First-principles data

Calculations on ordered CsZn0.5Cd0.5As (P-4m2, No. 115) with PET-OMat-S (machine-learned potential) (remark: without LO-TO splitting) yield a highest phonon wavenumber at q = 0 (without LO–TO splitting) of 172 cm^-1. With DFT (PBEsol), we obtain for W6TaTi2 (C2/m, No. 12) (remark: without LO-TO splitting) a highest phonon wavenumber at q = 0 (without LO–TO splitting) of 291 cm^-1. Calculations on Ru3Si2B2 (Cmmm, No. 65) with DFT (PBEsol) (remark: without LO-TO splitting) yield a highest phonon wavenumber at q = 0 (without LO–TO splitting) of 1000 cm^-1. With DFT-LDA, we obtain for a sheet of ZrS2 (remark: without LO-TO splitting) a highest phonon wavenumber at q = 0 (without LO–TO splitting) of 349 cm^-1. With MACE-MPA-0 (machine-learned potential), we obtain for GaHfS2 (R-3m, No. 166) (remark: without LO-TO splitting) a highest phonon wavenumber at q = 0 (without LO–TO splitting) of 320 cm^-1. With DFT (PBEsol), we obtain for Ni6MnTa (P4/mmm, No. 123) (remark: without LO-TO splitting) a highest phonon wavenumber at q = 0 (without LO–TO splitting) of 275 cm^-1. With DFT (r2SCAN), we obtain for TlBa2SbO6 (R-3, No. 148) (remark: without LO-TO splitting) a highest phonon wavenumber at q = 0 (without LO–TO splitting) of 703 cm^-1. Calculations on Nb3Ru4Zn (R-3m) with PET-OMat-S (machine-learned potential) (remark: without LO-TO splitting) yield a highest phonon wavenumber at q = 0 (without LO–TO splitting) of 207 cm^-1. Calculations on HfPo (P63/mmc, No. 194) with hybrid DFT (HSE06) (remark: without LO-TO splitting) yield a highest phonon wavenumber at q = 0 (without LO–TO splitting) of 141 cm^-1. With DFT (r2SCAN), we obtain for ZnAu2SiS4 (I-4, No. 82) (remark: without LO-TO splitting) a highest phonon wavenumber at q = 0 (without LO–TO splitting) of 477 cm^-1. Calculations on Rh3Sr4P (Pmm2, No. 25) with hybrid DFT (HSE06) (remark: without LO-TO splitting) yield a highest phonon wavenumber at q = 0 (without LO–TO splitting) of 330 cm^-1. Calculations on TcCs2FCl5 (I4mm, No. 107) with DFT (PBEsol) (remark: without LO-TO splitting) yield a highest phonon wavenumber at q = 0 (without LO–TO splitting) of 530 cm^-1.